compound, symmetry, theory, remark, compression modulus [GPa]
ZrMn2B4, Imm2, DFT (PBEsol), doubtful: it relaxed to a cell whose proportions differ from the given one's by over 8%, 223